amorphous InGaZnO4 (cooled at 270 K/ps), metal atom (of those within 4 Å) whose 1s level changes most at interstitial H (charge +1) by LAK on r²SCAN geometries (remark: such values missed their lab check; a learned potential made the glass; some sites include a lasting rearrangement of the glass) -> average magnitude of C_Q(⁷¹Ga) over 14 such Ga sites 16.7 MHz, lowest gallium-71 quadrupolar coupling magnitude C_Q across 14 sites where the atom is gallium 6.3 MHz, ⁷¹Ga nuclear quadrupole coupling constant C_Q (largest absolute value, 14 sites with Ga in that position) 28.6 MHz, SD (1σ) of absolute ⁷¹Ga C_Q values (14 Ga sites) 6.8 MHz, mean abs. C_Q(⁷¹Ga), 10 GaO_4 sites 16.6 MHz, mean abs. C_Q(⁷¹Ga), 4 GaO_5 sites 16.9 MHz
amorphous In-Ga-Zn oxide (In:Ga:Zn = 1:4:1), metal with a share of the trapped electrons at interstitial H (charge -1; with two electrons trapped on metals) by HSE06 on r²SCAN geometries (remark: such values missed their lab check; a learned potential made the glass; some sites may ionize in a larger cell; most sites include a lasting rearrangement of the glass; most sites are probably less stable than at charge +1) -> average magnitude of C_Q(⁷¹Ga) over 17 such Ga sites 23.4 MHz, lowest gallium-71 quadrupolar coupling magnitude C_Q across 17 sites where the atom is gallium 10.2 MHz, ⁷¹Ga nuclear quadrupole coupling constant C_Q (largest absolute value, 17 sites with Ga in that position) 35.4 MHz, SD (1σ) of absolute ⁷¹Ga C_Q values (17 Ga sites) 7.4 MHz
amorphous In-Ga-Zn oxide (In:Ga:Zn = 1:2:1), nearest metal to an H on metal at an O vacancy holding two H (charge 0) by LAK on r²SCAN geometries (remark: such values missed their lab check; a learned potential made the glass; some sites include a lasting rearrangement of the glass) -> ⁷¹Ga nuclear quadrupole coupling constant C_Q (largest absolute value, 9 sites with Ga in that position) 26.0 MHz, SD (1σ) of absolute ⁷¹Ga C_Q values (9 Ga sites) 6.7 MHz, mean abs. C_Q(⁷¹Ga), 5 GaO_3H_1 sites 19.7 MHz, mean abs. C_Q(⁷¹Ga), 4 GaO_4H_1 sites 17.0 MHz
amorphous In-Ga-Zn oxide (In:Ga:Zn = 1:3:2), nearest metal to an H on metal at an O vacancy holding two H (charge +2) by HSE06 on r²SCAN geometries (remark: such values missed their lab check; a learned potential made the glass; some sites include a lasting rearrangement of the glass) -> average magnitude of C_Q(⁷¹Ga) over 7 such Ga sites 15.7 MHz, lowest gallium-71 quadrupolar coupling magnitude C_Q across 7 sites where the atom is gallium 7.9 MHz, ⁷¹Ga nuclear quadrupole coupling constant C_Q (largest absolute value, 7 sites with Ga in that position) 27.7 MHz, SD (1σ) of absolute ⁷¹Ga C_Q values (7 Ga sites) 6.6 MHz